{"compound": "MgSc2Pt2", "space_group": "P4/mbm", "system": "(100) surface, 7.5-Å-thick slab", "method": "TM", "remark": "doubtful", "DOS within ~0.2 eV of EF [states/eV per atom]": 0.830}
{"compound": "Sr2Ca3Zn2", "space_group": "C2/m", "method": "DFT (LDA)", "DOS within ~0.2 eV of EF [states/eV per atom]": 1.154}
{"compound": "RuCoCuAl", "space_group": "F-43m", "system": "(110) surface, 6.1 Å film", "method": "hybrid DFT (HSE06)", "remark": "doubtful: the cell's symmetry or starting geometry may have kept it from a lower structure", "DOS within ~0.2 eV of EF [states/eV per atom]": 0.239, "spin polarization near the Fermi level [%]": 10.06, "largest on-site spin moment [Bohr magnetons]": 1.960}
{"compound": "TiTa2Ru4Al", "space_group": "P4/mmm", "system": "(110) surface, 4.4-Å-thick slab", "method": "r²SCAN+SOC", "DOS within ~0.2 eV of EF [states/eV per atom]": 0.673}
{"compound": "NbRuCu", "space_group": "I4mm", "method": "BEEF-vdW", "DOS within ~0.2 eV of EF [states/eV per atom]": 0.749, "mean magnitude of the group velocity on the Fermi surface [10⁵ m/s]": 2.073}
{"compound": "SrMg2Rh", "space_group": "Cmcm", "system": "(001) surface, 12.0-Å-thick slab", "method": "DFT (r2SCAN)", "DOS within ~0.2 eV of EF [states/eV per atom]": 0.419}
{"compound": "Sc5Ni4Zn", "space_group": "P4/mmm", "method": "DFT (r2SCAN)", "DOS within ~0.2 eV of EF [states/eV per atom]": 0.676}
{"compound": "PrPd2Si2", "space_group": "I4/mmm", "system": "(100) surface, 4.1-Å-thick slab", "method": "PBEsol+SOC", "remark": "not the ground state", "DOS within ~0.2 eV of EF [states/eV per atom]": 2.103, "largest on-site spin moment [Bohr magnetons]": 2.061, "maximum on-site orbital magnetic moment (absolute value) [Bohr magnetons]": 1.684}
{"compound": "Cu7Zn2", "space_group": "P-62m", "system": "(10-10) surface, 18.0-Å-thick slab", "method": "DFT (r2SCAN)", "remark": "doubtful", "DOS within ~0.2 eV of EF [states/eV per atom]": 0.356}
{"compound": "SrCa3Cu4", "space_group": "P3m1", "system": "(11-20) surface, 6.2-Å-thick slab", "method": "HISS", "remark": "doubtful", "DOS within ~0.2 eV of EF [states/eV per atom]": 0.549}
{"compound": "Sr2Ag", "system": "thin film exposing the (101) face, approx. thickness 10 Å, Ba instead of the outermost Sr", "method": "DFT-PBEsol", "DOS within ~0.2 eV of EF [states/eV per atom]": 0.945}
{"compound": "V2Pd2C", "space_group": "R-3m", "system": "(10-11) surface, 7.3-Å-thick slab", "method": "DFT-PBEsol", "DOS within ~0.2 eV of EF [states/eV per atom]": 0.789}
{"compound": "Zr5Fe4Rh", "space_group": "P4/mmm", "system": "(101) surface, 12.4 Å film", "method": "hybrid DFT (HSE06)", "DOS within ~0.2 eV of EF [states/eV per atom]": 0.497, "spin polarization near the Fermi level [%]": -0.24, "largest on-site spin moment [Bohr magnetons]": 3.054}
{"compound": "PtAg3", "space_group": "Pm-3m", "method": "r²SCAN+D3(BJ)-ATM+SOC", "DOS within ~0.2 eV of EF [states/eV per atom]": 0.305, "mean magnitude of the group velocity on the Fermi surface [10⁵ m/s]": 8.914}
{"compound": "AuCu2Sn4", "space_group": "R-3m", "method": "hybrid DFT (HSE06)", "DOS within ~0.2 eV of EF [states/eV per atom]": 0.336}
{"compound": "NbAu2Ag", "space_group": "R3m", "system": "(11-20) surface, 4.4-Å-thick slab", "method": "hybrid DFT (HSE06)", "DOS within ~0.2 eV of EF [states/eV per atom]": 0.489}